Computed values

bare rutile SnO2(110), ordered monolayer of the thiol C6HF5S (R-SH → RS* + H*, R = pentafluorophenyl, H* on a surface anion), 3.11 molecules per nm², 2 per cell | BEEF-vdW on rev-vdW-DF2 geometries (remark: not checked against measurements; sensitive to the slab's thickness) | reaction energy per molecule (from the uncoated surface and the gas, negative if favourable) -1.64 eV
rutile (TiO2), Ag substitutional on Ti (Ag_{Ti}), charge 0, spin 1/2, about D2h symmetry, nucleus: Ti with 6 O at 1.92 to 2.02 Å, 2.97 Å from the atom with the most spin, mean of 2 alike | DD-PBE0 on HSE06 geometries (remark: not checked against measurements; this charge is never the stable one) | quadrupole coupling eQVzz/h of ⁴⁷Ti -23.2 MHz
hydrolytic cleavage of the silicon–oxygen bond of the SiO2 model compound Si(OH)F2-OSiH3 by H3O⁺ in aqueous acid, 4 further explicit waters, etchant at 1 mol/L, associative path | r2SCAN-D4/SMD//B3LYP-D4 (remark: this method missed its lab check; probably too high, as the hydronium must stay beside the bond) | Gibbs energy of the product complex relative to the separated reactants (25 °C) 33.6 kJ/mol
intermediate in the aqueous cleavage of the Ga-O bond of GaCl2(H2O)-OGa(OH)2(H2O) (a cluster model of Ga2O3) by H2O2 (keeping its O-O bond), 3 further explicit waters, etchant at 1 mol/L, a path on which the metal first binds the new group; at this point: with the bond whole and a new group other than water on the metal | ωB97M-V/SMD//B3LYP-D4 | Ga-O Wiberg bond order (bond to the leaving group) 0.51 | intrinsic atomic orbital charge on the central Ga 1.06 e | intrinsic atomic orbital charge on the leaving O -0.83 e
the aqueous cleavage of the Sn-O bond of Sn(OH)2F-OSn(OH)3 (a cluster model of SnO2) by H2O2 (keeping its O-O bond), 3 further explicit waters, etchant at 1 mol/L, an alternative to the lowest path found, a path on which the metal first binds the new group | ωB97M-V/C-PCM//B3LYP-D4 (remark: this method missed its lab check; the metal has fewer neighbors than in many solids, so may react far more easily than its film; the metal may hold too few waters; ωB97M-V's barriers on metals are below measured ones; forms with a further bridge, which can be much lower, were left out) | Gibbs energy barrier at 25 °C (largest rise from the reactants or any minimum reached first) 72.8 kJ/mol
bare Cu(111), Si atom (bonded to 3 H and N, and to 2 Cu of the surface) of intact adsorbed (di-sec-butylamino)silane, coverage 1.14 per nm² | PBEsol ΔSCF on r2SCAN+rVV10 geometries (remark: not checked against measurements) | core-level Si 2p3/2 binding-energy shift (relative to Si bonded to 3 H and N in gaseous SiH3(NsBu2), after adding the adsorbate-free surface's work function) -0.91 eV
ordered Ga0.5Al0.5Sb (P-4m2, no. 115), F substitutional on Sb (F_{Sb}), an ordered alloy, in the growth that favours it most, with chemical potentials relative to the elements of -5.2 eV for F and -0.41 eV for Sb | r2SCAN+rVV10 with HSE06 band edges (remark: the defect may not keep this charge in a larger cell; an unsure finite-size correction; not checked against measurements) | formation energy with Fermi level at valence band top (charge -3) 6.22 eV
NbC (Fm-3m), Rh migration by the vacancy mechanism, on Nb's site, paired with a vacancy of Nb | optB86b-vdW on r2SCAN geometries (remark: the same calculation in r2SCAN missed its lab check) | activation energy of diffusion at a fixed vacancy concentration 4.23 eV
the reaction SiH3CH3* → CH3* + SiH3* on Si-terminated CoSi2(111) precovered with 6.3 CH2CHCH2 per nm², 1.12 nm² cell | harmonic transition-state theory on r2SCAN+rVV10//rev-vdW-DF2 (remark: the same calculation in rev-vdW-DF2 missed its lab check on clean surfaces' barriers; the surface itself rearranges; the layer rearranges into a higher form than its reference, and a lower one may exist; the barrier may be too high, as the path starts above the reactants' lowest state; a structure isn't fully relaxed; the search may have missed a lower arrangement of the layer; the barrier may be too low, as DFT didn't follow the whole path) | log10 of the backward rate constant in s⁻¹ (300 °C, per site at unit coverages) -6.3
interstitial Ir in amorphous GeS2, mean over cells' lowest sites | HSE06 on r2SCAN geometries (remark: not checked against measurements; a learned potential made the glass; the guest binds to a flaw of the glass in some cells; a charge between them is left out, as it didn't stay on the guest; inside a band) | transition level above valence band (+3/+1) -0.21 eV
InP (F-43m, no. 216), Ga_In at the P core of the 30° Shockley partial dislocation, Burgers vector 1/6⟨112⟩, line along ⟨110⟩, glide plane (111), core structure: glide set, with its core atoms paired along the line, one defect per 16.7 Å of line | dielectric-dependent r2SCAN hybrid on r2SCAN geometries (remark: the same calculation in r2SCAN missed its lab check in Si) | binding energy to the dislocation (positive if they attract, charge 0) 0.15 eV
amorphous-phase Hf2Si2O5N2, reaction Si-O + NH3 → Si-NH2 + H-O of one molecule with one Si-O bond, at one 1.6 Å bond picked as typical, with the attacked Si bonded to 2 O and 2 N, and the leaving O to 1 Si and 2 Hf at angles of 94° and 154° to the bond | PBE0-D3(BJ) on r2SCAN+rVV10 geometries (remark: the same calculation in r2SCAN+rVV10 missed its lab check on reaction energies; a learned potential made the glass; other bonds change too; the search is unsure in glasses with a metal) | reaction energy (from the free gas and the empty glass, negative if favourable) 0.73 eV
monoclinic Ga2O3, Zn-Li pair (Zn_{Ga}–Li_{i}), in its lowest form at each charge | r2SCAN (remark: the supercell may bias an open shell's anisotropy; not checked against measurements) | lowest principal value of the elastic dipole (positive if it expands the crystal) (charge +2, Fermi level at the valence band top) 8.5 eV | middle principal value of the elastic dipole (positive if it expands the crystal) (charge +2, Fermi level at the valence band top) 8.9 eV | highest principal value of the elastic dipole (positive if it expands the crystal) (charge +2, Fermi level at the valence band top) 19.9 eV
Cl–Si bond cleavage in adsorbed SiCl on Rh(100), leaving Cl* and Si* | rev-vdW-DF2 (remark: not checked against measurements) | reaction energy (each species adsorbed separately) -0.25 eV
zinc-blende BAs, vacancy-H pair (Va_{As}–H_{i}), charge +1, C3v symmetry, local vibrational mode: the highest of 3 found about its light atoms, mainly a stretch of B-H | r2SCAN | anharmonic fundamental wavenumber (along this mode alone) 2333 cm-1 | anharmonic first-overtone wavenumber 4507 cm-1 | anharmonic fundamental wavenumber (with D in place of H) 1745 cm-1 | anharmonic H/D wavenumber ratio 1.337 | anharmonic change of the wavenumber (from the harmonic one) -5.5 %
prereaction complex for the ligand exchange PtH(CH3)(CO)2(g) + BH3(g) → PtH2(CO)2(g) + BH2CH3(g), singlet | r2SCAN-D4//ωB97X-D3(BJ) (remark: not checked against measurements) | enthalpy at 298 K relative to the separated reactants -89.0 kJ/mol